DFT results

We ran HSE06 on the Lu_Hf-Lu_Hf complex in baddeleyite-type hafnium(IV) oxide (q = -1, S = 1/2, approximately C1 symmetry) (remark: this charge is never the stable one) and found that its net spin on all the Hf atoms is -0.02 electrons, its net spin on all the Lu atoms is -0.01 electrons and its net spin on all the O atoms is 1.02 electrons.
We ran HSE06 on P on Si's site next to Ti on Hf's site in HfSiO4 (space group I41/amd) (charge 0, spin 1/2, about C2v symmetry) and found that its net spin on all the Hf atoms is 0.01 electrons, its net spin on all the O atoms is 0.07 electrons, its net spin on all the P atoms is 0.00 electrons, its net spin on all the Si atoms is 0.00 electrons and its net spin on all the Ti atoms is 0.92 electrons.
When the Y_Zr-Ta_Hf complex in ordered Hf₀.₅Zr₀.₅O₂ (space group Pc, monoclinic) (polar o-phase, (001) planes stacked Hf/Zr/Hf/Zr, q = -1, spin state S = 1/2, local symmetry ~C1) is calculated with HSE06, the net spin on all the Hf atoms is 0.01 electrons, the net spin on all the O atoms is 0.23 electrons, the net spin on all the Ta atoms is 0.69 electrons, the net spin on all the Y atoms is 0.00 electrons and the net spin on all the Zr atoms is 0.07 electrons.